DFT results

Crystal, Case, Functional, Remark, Energy relative to 0.875 rock-salt BaO + 0.125 rock-salt CaO [meV per formula unit]
Ca-doped rock-salt BaO (2 Ca replacing Ba in 16 formula units), disorder modeled by one quasirandom supercell at zero stress, PBEsol, not checked against measurements, 78.4